Simulation summary

Task: estimate the r2SCAN result for CaCu4Al6 [P-6m2].
Answer: imaginary part of the interband dielectric function at 0.5 eV 108, imaginary part of the interband dielectric function at 0.75 eV 75, imaginary part of the interband dielectric function at 1 eV 48, imaginary part of the interband dielectric function at 1.25 eV 34, imaginary part of the interband dielectric function at 1.5 eV 34 and imaginary part of the interband dielectric function at 2 eV 28